DFT (r2SCAN) predicts that ZrO2 with a crystalline Zr3MoN4 metal gate, with 4.5 interfacial O atoms per nm² (remark: a learned potential made the glass; this method failed its lab check) has a Φm,eff of 4.204 eV.
DFT (r2SCAN) predicts that HfO2 with a crystalline Ir3Sc metal gate, with 2 interfacial O atoms per nm² (remark: a learned potential made the glass; this method failed its lab check) has a Φm,eff of 4.545 eV.
DFT (r2SCAN) predicts that Cd3In on amorphous ZrO2 (remark: a learned potential made the glass; this method failed a lab check: effective work function on HfO₂) has a Φm,eff of 3.913 eV.
DFT (r2SCAN) gives ZrO2 with a crystalline MoVN2 metal gate, with 4.5 interfacial O atoms per nm² (remark: a learned potential made the glass; this method failed its lab check) a Φm,eff of 4.799 eV.